Calculated properties

compound  symmetry  system  method  remark  dissociative adsorption barrier of gas-phase H2S (r2SCAN) [eV]
Pd3B  Pnma  (001) surface  DFT (r2SCAN)  on (001), with the saddle 0.64 eV below the gas  0.00
BaPd2Zn2(111) surface  Fddd  -  DFT (r2SCAN)  on (111), with the saddle 0.56 eV below the gas  0.00
Co3Ni8(113) surface  C2/m  -  the study of a molecule's splitting in DFT (r2SCAN, on a path from the gas that only a learned potential relaxed)  on (113)  0.00
L12 Fe3Pt  Pm-3m  (111) surface  the study of a molecule's splitting in DFT (r2SCAN, on a path from the gas that only a learned potential relaxed)  on (111)  0.00